First-principles data

Rb2ZrF6 [P-3m1] by PBE → electron effective mass 3.40 m_e
monoclinic ordered Ge0.5Si0.5O2 [P21], uniaxial [001] strain of +1.6% by PBEsol → calculated smallest direct gap 4.141 eV